Calculated properties

Q: What does RPBE give for an isolated sheet of ordered W0.5Mo0.5O3 (+1.5% in-plane biaxial strain) (remark: doubtful)?
A: The work function is 7.69 eV.

Task: estimate the RPBE result for an isolated sheet of Pt2WO6.
Answer: work function 6.89 eV

Task: estimate the PBE result for an isolated sheet of MoNbSe4 (+0.8% in-plane biaxial strain).
Answer: work function 5.48 eV

Q: What does PBE give for an isolated sheet of NbS2 (+3% in-plane biaxial strain)?
A: The work function is 6.31 eV.

Q: What does rSCAN give for an isolated sheet of ordered SnSe1.5Te0.5 (cell parameters taken from W2Se3Te) (remark: doubtful)?
A: The work function is 5.25 eV.

Q: What does PBE give for an isolated sheet of CuO?
A: The work function is 4.86 eV.

Q: What does PBEsol give for an isolated sheet of ordered ReS0.5Se1.5 (remark: doubtful)?
A: The work function is 4.16 eV.

Q: What does r2SCAN give for an isolated sheet of ordered Ta0.5Nb0.5MoSe4 (uniaxially strained in-plane by +1.5%, normal to a shortest lattice vector)?
A: The work function is 5.65 eV.